DFT (PBEsol) gives HfNbAl$_6$ intermetallic [No. 12] an atomic volume of 16.3 Å³ per atom.